Computed values

r2SCAN+rVV10 gives the reaction O-MoF5* + H2O → O-MoF4(OH)* + HF (co-reactant's ligand exchange; following O-H* + MoF6 → O-MoF5* + HF; the grafted Mo is bonded to two O of the surface) on hydroxylated monoclinic HfO2(-111) with 2.3 terminal and 2.3 bridging OH/nm² (1.31 nm² simulation cell) (remark: not checked against measurements; the reference surface relaxed to a lower form) an adsorption energy of the reactant before it reacts (negative values mean binding) of -1.47 eV, an energy change on going from the separated reactants to the separated products of 0.28 eV, an energy change from the separated reactants to the separated products, at the energetically preferred site found of 0.07 eV, a product-complex energy relative to the separated reactants (products adsorbed, not yet desorbed) of -0.43 eV and an energy needed to release the adsorbed product into the gas phase of 0.71 eV.

binary-encounter-Bethe (BEB) theory on Hartree-Fock orbitals with an ωB97M-V threshold gives gaseous BCl3(OH2) (name: aquatrichloroboron) (remark: not checked against measurements) a Maxwellian electron-impact ionization rate coefficient at T_e = 2 eV of 2.2e-16 m³/s, a Maxwellian electron-impact ionization rate coefficient at T_e = 3 eV of 2.1e-15 m³/s, a Maxwellian electron-impact ionization rate coefficient at T_e = 5 eV of 1.6e-14 m³/s and a Maxwellian electron-impact ionization rate coefficient at T_e = 10 eV of 8.8e-14 m³/s.

PBEsol on r2SCAN geometries predicts that dissolved Co in TiB2 (space group P6/mmm) (rich limits set by the pure elements or spontaneous vacancies, ignoring other compounds) (remark: not checked against measurements; may not be converged with the cell's size; this route is in doubt) has an equilibrium E_a for interstitial diffusion from the ground-state site, Ti-rich of 5.02 eV and an equilibrium E_a for interstitial diffusion from the ground-state site, B-rich of 6.07 eV.

ωB97M-V//ωB97X-D3(BJ) gives the gas-phase dissociative electron attachment e⁻ + SiCl2(NEtMe) → SiCl2⁻ + NEtMe (remark: not checked against measurements) a reaction threshold energy from thermochemistry at 0 K of 1.02 eV.

HSE06 on r2SCAN geometries predicts that an O atom (bonded to 1 Ga and 3 Zn at 1.83 to 2.00 Å) in a-In–Ga–Zn–O with cation ratio In:Ga:Zn = 1:1:2 (pristine, quenched model 3) (remark: such values missed their lab check; a learned potential made the glass) has a C_Q(¹⁷O) of 3.36 MHz.

PBEsol gives substitutional S (S_Al) in the off-centre configuration in Al2Cu (space group I4/mcm) (remark: not checked against measurements) a formation energy above that of the most favorable S site, at the Cu-rich extreme where the formation energy of a native defect falls to zero of 0.00 eV, a formation energy above that of the most favorable S site, at the Al-rich extreme where the formation energy of a native defect falls to zero of 0.14 eV and a formation energy relative to the most stable S site, at the midpoint of the chemical potential range of 0.00 eV.

HSE06 on r2SCAN geometries gives an In atom (neighbours O at 2.11, 2.13, 2.14, 2.17 and 2.30 Å; nearest metal In at 3.19 Å; 4.36 Å from the defect) at an O vacancy (charge +1; the missing O was bonded to 2 In and 1 Ga; nearest metals In at 1.7 Å, Ga at 2.0 Å, In at 2.3 Å, In at 3.0 Å and In at 3.4 Å) in amorphous In-Ga-Zn oxide (In:Ga:Zn = 3:1:1) (remark: a learned potential made the glass; it may ionize in a larger cell; this form is never the stable one in HSE06) a spin-up minus spin-down s-electron count in the atomic PAW sphere of 0.004 electrons, a p spin population ρ_p inside the atom's PAW sphere of 0.002 electrons and an on-site d spin population (PAW sphere) of 0.001 electrons.

ωB97X-D3(BJ) predicts that the post-reaction complex of the ligand exchange MoCl4 + SiH2I2 → MoCl3I + SiH2ClI in the gas phase (triplet spin state) has a ΔS with respect to the free reactants at 298 K and 1 bar of -157.0 J/(mol K), a Hirshfeld group charge Q of the atoms originating from the first reactant of -0.07 e and a net unpaired spin population on the atoms from the first reactant of 1.92.

rev-vdW-DF2 gives NH2NH(ads) on PhEt/Mo(110) (PhEt coverage 1.7 nm⁻²) (1.75 nm² cell, PhEt: ethylbenzene) (remark: the search may have missed a lower arrangement of the layer) an adsorbate net charge from Bader charge analysis of -0.54 e, a work-function difference between the surface with and without the adsorbate of -0.22 eV and a highest adsorbate normal-mode frequency (harmonic approximation) of 3325 cm⁻¹.

scalar-relativistic Hartree-Fock gives the Br + Bi system (two neutral atoms in free space) (lowest electronic state found, head-on collision, vs. center-of-mass energy) (remark: not checked against measurements) a distance of closest approach at 300 eV of 0.974 angstrom, a distance of closest approach at 1000 eV of 0.721 angstrom and a distance of closest approach at 3000 eV of 0.523 angstrom.

RPBE ΔSCF on r2SCAN+rVV10 geometries gives a C atom (in C7H5O2Ru; bonded to O and Ru, and to 3 Ru of the surface; one of 2 alike) of reacted RuCpEt(CO)2 (split into C7H5O2Ru (on Ru) and C2H5 (on Ru)) on Ru(0001)-(2×2) with 0.25 ML of O in hcp sites (surface coverage 0.99 nm⁻²) (remark: not checked against measurements; other products may be lower) a core-level C 1s binding-energy shift (relative to C bonded to O and Ru in gaseous RuCpEt(CO)2, after adding the adsorbate-free surface's work function) of -1.82 eV.

optB86b-vdW gives a 4-layer stack of WSe2 in AbA CaC AbA BcB stacking (sites lettered from the bottom, anions in capitals) (remark: not checked against measurements) a mean on-site electrostatic potential of layer 2 with respect to that of layer 1 (layers labeled from the bottom) of 57.1 mV, a mean on-site electrostatic potential of layer 3 with respect to that of layer 2 (layers labeled from the bottom) of -49.3 mV and a mean on-site electrostatic potential of layer 4 with respect to that of layer 3 (layers labeled from the bottom) of -58.3 mV.

optB88-vdW//r2SCAN+rVV10 gives dichlorobis(cyclopentadienyl)hafnium adsorbed on a full inhibitor layer of acetylacetone (enol) (bound by Hacac → C5H7O2* + ½ H2; 2.7 per nm²) on bare tungsten(110) (1.48 nm² periodic slab model) (remark: not checked against measurements) an adsorption energy of the intact molecule, negative when bound of -0.66 eV.

r2SCAN predicts that the coherent Rh(111)/Ru(0001) interface doped with O (most stable site, one solute atom per 0.75 nm², matched at 1:1 surface cells, rotated by 0°, Ru strained by -0.6% and -0.6%) (remark: an idealized interface, with no sites tried inside the Ru) has a minimum O-Rh distance from the solute of 1.91 angstrom, a Bader charge of solute O of -0.88 e and a Voronoi volume V_V of solute O of 10.3 Å^3.

RPBE gives diffusion of the Cu vacancy along the coincidence interface of Al-terminated θ-CuAl2(001) with TiN(001) (1:4 coincidence cell, rotation angle 0°, TiN strained by 0.3% and 0.3%) (remark: the same calculation in r2SCAN missed its lab check; an idealized interface) a migration barrier E_m, [010] direction of 0.97 eV, a migration barrier E_m, [-100] direction of 0.97 eV, a migration barrier along the easiest direction, referenced to bulk of 0.31 eV and a migration barrier in the easiest direction minus the bulk's, plus the segregation energy of 0.39 eV.

HSE06 on r2SCAN geometries gives a Zn atom (bonded to 4 O at 1.89 to 2.04 Å) in amorphous InZnO_x (In/Zn = 1/2) (pristine, quenched model 2) (remark: such values missed their lab check; a learned potential made the glass) a nuclear quadrupole coupling constant C_Q of ⁶⁷Zn of -18.2 MHz.

scalar-relativistic r2SCAN predicts that the Ti + Y system (two neutral atoms in free space) (sign convention: + for a positive Y end, state: lowest found) has a dipole moment function μ(R) at R = 1.2 Å of 0.15 D, a dipole moment function μ(R) at R = 1.3 Å of 0.08 D, a dipole moment function μ(R) at R = 1.4 Å of 0.06 D, a dipole moment function μ(R) at R = 1.5 Å of -0.13 D, a dipole moment function μ(R) at R = 1.6 Å of 0.09 D and a dipole moment function μ(R) at R = 1.8 Å of 0.77 D.

HSE06 predicts that an O vacancy near the interface of SiO2 on 4H-SiC(11-20) (4.9 Å into the amorphous SiO2 from interface 1, at a site bonded to 2 Si, Fermi level at the VBM of 4H-SiC, against O2 molecules) (remark: one site in one model; not converged with the cell's size; not checked against measurements) has an E^f (q = +2) of 2.56 eV.

r2SCAN-D4//ωB97X-D3(BJ) predicts that gaseous MoBr (name: molybdenum monobromide) (remark: not checked against measurements; includes a large, rough spin-orbit shift) has an ionization energy without geometry relaxation of 8.26 eV and an IE_ad of 8.23 eV.

rev-vdW-DF2 gives the reaction RhCp(CO)* → Rh(Cp)* + CO* on Rh(111) a breaking Rh-C bond distance at the TS of 2.68 angstrom, an absolute value of the transition-state imaginary frequency, frozen slab of 59 cm⁻¹, a Q_ads^TS (Bader, net) of 0.12 e and a zero-point energy correction to the forward activation energy of 0.07 eV.

HSE06 on r2SCAN geometries gives an O atom (bonded to 4 Zn; 3.09 Å from the defect) at an O vacancy (charge 0; the missing O was bonded to 4 Zn; nearest metals Zn at 1.7 Å, Zn at 1.9 Å, Zn at 2.1 Å, Zn at 2.8 Å and Zn at 2.9 Å) in amorphous In-Zn oxide (In:Zn = 1:5) (remark: such values missed their lab check; a learned potential made the glass; it may ionize in a larger cell) a C_Q(¹⁷O) of 3.43 MHz.

binary-encounter-Bethe (BEB) theory on Hartree-Fock orbitals with an ωB97M-V threshold gives gaseous TiEtCl2 (name: dichloro(ethyl)titanium) (remark: not checked against measurements; Hartree-Fock's electronic state may differ from DFT's) a Maxwellian electron-impact ionization rate coefficient at T_e = 2 eV of 3.8e-16 m³/s, a Maxwellian electron-impact ionization rate coefficient at T_e = 3 eV of 3e-15 m³/s, a Maxwellian electron-impact ionization rate coefficient at T_e = 5 eV of 1.9e-14 m³/s and a Maxwellian electron-impact ionization rate coefficient at T_e = 10 eV of 1e-13 m³/s.

unimolecular rate theory on ωB97M(2)//PBE0-D3(BJ) gives gaseous BH2OH (10 Pa partial pressure, N2 buffer gas at 100 Pa) (remark: the same calculation in ωB97M-V missed its lab check on main-group rates) a common logarithm of the total one-step unimolecular decomposition rate constant, in s⁻¹, at 100 °C of -21.1, a common logarithm of the total one-step unimolecular decomposition rate constant, in s⁻¹, at 200 °C of -14.2, a common logarithm of the total one-step unimolecular decomposition rate constant, in s⁻¹, at 300 °C of -9.7, a common logarithm of the total one-step unimolecular decomposition rate constant, in s⁻¹, at 400 °C of -6.6 and a temperature for a total one-step unimolecular decomposition rate of 0.01 s⁻¹ of 640 °C.

rev-vdW-DF2 gives the reaction TaCl5* + SiCl3* → TaCl4* + SiCl4* on Si-terminated TaSi2(10-12) (remark: the surface itself rearranges; the barrier may be far too high, as the path may not begin at the reactant's lowest pose; further bonds break past the saddle) a breaking Ta-Cl bond distance at the TS of 3.08 angstrom, a Cl-Si bond length in the transition state (forming bond) of 2.63 angstrom, an absolute value of the transition-state imaginary frequency, frozen slab of 125 cm⁻¹, a Q_ads^TS (Bader, net) of -1.56 e and a zero-point energy correction to the forward activation energy of -0.01 eV.

PBEsol on r2SCAN+rVV10 geometries predicts that an unsupported 6-cation-layer slab model of the brookite TiO2 (100) surface (indices for (a, b, c) = (9.2, 5.4, 5.1) Å, 1 HF(ads) per 28 Å² on each side) (remark: not checked against measurements; sensitive to the arrangement of H) has a magnitude of the vacuum-level offset between the two faces of 0.00 eV.

r2SCAN gives an O vacancy holding one H (charge 0; as H on metal; the missing O was bonded to 1 Ga and 2 Zn; nearest metals Ga at 1.7 Å, Zn at 1.8 Å, Zn at 2.2 Å, Zn at 2.6 Å and Ga at 3.2 Å) in amorphous In-Ga-Zn oxide (In:Ga:Zn = 1:3:6) (remark: not checked against measurements; a learned potential made the glass; this form is never the stable one in HSE06) a square root of the second central moment of the full EPR spectrum due to In, Ga and H hyperfine interactions of 92.2 mT, a standard deviation of the complete electron paramagnetic resonance line shape from hyperfine coupling to all indium, gallium and hydrogen nuclei but the single largest contributor of 12.2 mT and a PR_spin (fraction of cell, ≈150 atoms) of 0.043.

ωB97M-V/SMD//B3LYP-D4 with no outer waters gives aqueous [Ag(HSO4)(H2O)3] (roughly tetrahedral, singlet, ligand bound by 1 sulfuryl O, protonated at sulfuryl O; ligand, in any protonation state: sulfate) an Ag IAO atomic charge of 0.77 e, an intrinsic atomic orbital charge on the hydrogen sulfate ligand of -0.98 e, an IAO group charge averaged over the water ligands of 0.07 e and a maximum hydrogen IAO charge of 0.433 e.

HSE06-D3(BJ) on r2SCAN+rVV10 geometries predicts that a bilayer of MoSSe (Se-Mo-S from the bottom) on MoSe2 midway between AbA BcB and AbA CaC stacking (sites labeled bottom to top, uppercase for anions and lowercase for cations, strained to the same lattice parameter) (remark: not checked against measurements; sensitive to the layer spacing, which this method didn't relax) has an energy relative to AbA BcB stacking of 26.76 meV per unit cell.

r2SCAN ΔSCF predicts that a Ga atom (with a share of the trapped electrons; neighbours O at 1.84, 1.87 and 1.99 Å; nearest metal Ga at 2.57 Å; 1.45 Å from the defect) at an O vacancy (charge 0; the missing O was bonded to 2 Ga and 1 Zn; nearest metals Ga at 1.4 Å, Ga at 1.6 Å, Zn at 2.2 Å, Ga at 3.3 Å and In at 3.3 Å) in amorphous InGaZnO4 of low density (5.24 g/cm³) (remark: not checked against measurements; a learned potential made the glass) has a Ga 2p XPS binding energy shift vs. the mean over Ga atoms in the defect-free film of -0.23 eV.

HSE06 (partly with r2SCAN force constants) + T-matrix and Boltzmann transport gives substitutional iodine on the arsenic site (IAs) in ZB AsGa (q = +2, without phonon-carrier scattering) (remark: the same calculation in r2SCAN missed its lab check on dopants that give free carriers; the defect's scattering is probably a little low) a critical defect concentration for a 10% drop in κ_L at 300 K of 7.7e+18 per cm³ and a critical defect concentration for a 50% drop in κ_L at 300 K of 1.2e+20 per cm³.

ωB97M-V//ωB97X-D3(BJ) predicts that the fragmentation of gas-phase Mo(CO)3(NH3)⁺ to NH3⁺ and neutral Mo(CO)3 (remark: not checked against measurements; far from the other functionals) has a D(0 K) of 4.46 eV.

ωB97X-D3(BJ) gives gaseous Mo(C6H6)(CO)2 (name: (benzene)dicarbonylmolybdenum) a shortest center-to-ligand Mo-C distance of 1.987 angstrom, a max. central atom-ligand distance d(Mo-C) of 2.298 angstrom, a C-Mo-C bond angle of 89 deg and a C-Mo-C6H6 angle of 125 degrees.